First-principles data

formula, space group, theory, calculated energy gap [eV]
ordered Ba2.5Ca0.5Mo2O9, "C2, #5", HSE06, 4.3